First-principles data

Th2SiTe2 (space group R-3m) | r²SCAN+rVV10 | magnetization M: 0.0 μ_B/atom
VW12Pb (space group P4/nmm) | r2SCAN meta-GGA (remark: the magnetic order is undecided) | magnetization M: 0.0 μ_B/atom
MgVSi2O6 (space group C2/c) | r²SCAN+U | magnetization M: 0.0 μ_B/atom
SrHgMo2O8 (space group I-4) | r²SCAN+rVV10 | magnetization M: 0.0 μ_B/atom
BaSc4Ru2Ge (space group Cmcm) | r²SCAN+rVV10 | magnetization M: 0.0 μ_B/atom
NiTi(PO4)2 (space group R3) | r²SCAN+U | magnetization M: 0.0 μ_B/atom
ThAl3 (space group P63/mmc) | r2SCAN meta-GGA | magnetization M: 0.0 μ_B/atom
K2Ba3Bi3 (space group P63/mcm) | r²SCAN+rVV10 | magnetization M: 0.0 μ_B/atom
Nb3HC2O (space group P-3m1) | r2SCAN meta-GGA | magnetization M: 0.0 μ_B/atom
SrSO4 (space group P212121) | HSE06 hybrid DFT | magnetization M: 0.0 μ_B/atom
LaBiO (space group P4/nmm) | r²SCAN+rVV10 | magnetization M: 0.0 μ_B/atom
VRh4Zn5 (space group Cmmm) | r2SCAN meta-GGA | magnetization M: 0.0 μ_B/atom
RbYSn2O6 (space group P21/c) | r²SCAN+rVV10 | magnetization M: 0.0 μ_B/atom
orthorhombic Cu2GeSe3 | r2SCAN meta-GGA | magnetization M: 0.0 μ_B/atom
CsTh2Sb3 (space group P-3m1) | r2SCAN meta-GGA | magnetization M: 0.0 μ_B/atom
Ti4Au5C3 (space group P-3m1) | r2SCAN meta-GGA | magnetization M: 0.0 μ_B/atom
NaBaHfSbO6 (space group P4/nmm) | HSE06 hybrid DFT | magnetization M: 0.0 μ_B/atom
LiCaTeI (space group P-3m1) | r²SCAN+rVV10 | magnetization M: 0.0 μ_B/atom
BaTi3O7 (space group C2/m) | r2SCAN meta-GGA | magnetization M: 0.0 μ_B/atom
Ta3WS8 (space group Ama2) | r²SCAN+rVV10 (remark: the magnetic order is undecided) | magnetization M: 0.0 μ_B/atom
CaSnS2 (space group R-3m) | HSE06+D3 | magnetization M: 0.0 μ_B/atom
NiFeCrSnO6 (space group R3) | r²SCANh | magnetization M: 0.0 μ_B/atom
CaMo2F14 (space group R-3) | r²SCAN+U+rVV10 | magnetization M: 0.0 μ_B/atom
Cs3Cu2Cl5 (space group Pnma) | r2SCAN meta-GGA | magnetization M: 0.0 μ_B/atom
Mn3Co2As5 (space group P63/mmc) | r2SCAN meta-GGA | magnetization M: 1.2 μ_B/atom
Hf2Ni3Pd3 (space group P3m1) | r2SCAN meta-GGA | magnetization M: 0.0 μ_B/atom
Al16GeAs15 (space group I-43m) | r2SCAN meta-GGA | magnetization M: 0.0 μ_B/atom
LiY2Mg10Si (space group P4/nmm) | r2SCAN meta-GGA (remark: the magnetic order is undecided) | magnetization M: 0.0 μ_B/atom
MoTe5O18 (space group P21) | r²SCAN+rVV10 | magnetization M: 0.0 μ_B/atom
La2CuO4 (space group Cmce) | r2SCAN meta-GGA | magnetization M: 0.0 μ_B/atom
GaCl2F (space group Immm) | r²SCAN+rVV10 | magnetization M: 0.0 μ_B/atom
OsW7Sb16O48 (space group P1) | r²SCANh | magnetization M: 0.0 μ_B/atom